Simulation summary

According to WC, VPt7 in Fm-3m has a N(E) within ~0.2 eV of EF of 1.464 states/eV per atom, a spin polarization near EF of 27.47 % and a maximum local spin moment of 1.380 μ_B. According to LDA (VWN), tetragonal VCuCd2 in P4/mmm, #123 (on the lattice of VCuGa2) has a magnetization M of 0.00 μB/atom. At the HSE06 level, cubic TaMo2 in Fd-3m, #227 (on the lattice of TaV2) shows a N(E) within ~0.2 eV of EF of 0.714 states/eV per atom. At the r2SCAN-L level, monoclinic TiMo2SnS8 in P2/m, #10 (at 4 GPa) shows a calculated band gap of 0.00 eV. At the HSE06+D3(BJ) level, tetragonal C8H32N4O16P4 in I-4, #82 (at 1 GPa) (remark: doubtful) shows a hole conductivity effective mass (directional harmonic mean) of 9.072 m_0. At the r2SCAN+rVV10 level, trigonal ZrSnSe2Te2 in P-3m1, #164 (-1.5% biaxial strain in the (0001) plane) shows a calculated band gap of 0.00 eV. At the SOGGA level, monoclinic Ti4Mo3 in Cm, #8 (remark: doubtful: it includes the strain energy of another functional's geometry) shows a formation energy from the elements of -0.08 eV atom⁻¹. At the r2SCAN level, monoclinic Zn2Si2As3P in C2, #5 shows an a of 12.11 Å, a length of lattice vector b of 5.557 Å, a c-axis lattice parameter of 5.537 Å, a crystal density of 4.423 g/cm^3, a nearest-neighbor distance averaged over all atoms of 2.327 Å and a β angle of the conventional unit cell of 116.8 degrees.